| Crystal | Case | Method | Remark | Quadrupole coupling C_Q of ¹¹⁵In [MHz] | Field-gradient asymmetry η |
|---|---|---|---|---|---|
| low-density a-InGaZnO4 model with ρ = 4.75 g·cm⁻³ | In atom (neighbours O at 2.12, 2.13, 2.16, 2.22 and 2.54 Å; H at 2.03 Å; nearest metal Zn at 3.00 Å; 2.03 Å from the defect) at an O vacancy holding one H (charge +1; as H on metal; the missing O was bonded to 3 In; nearest metals In at 2.0 Å, In at 2.2 Å, In at 2.3 Å, Ga at 3.2 Å and Zn at 3.6 Å) | LAK on r²SCAN geometries | such values missed their lab check, which had only other elements; a learned potential made the glass | 232 | 0.35 |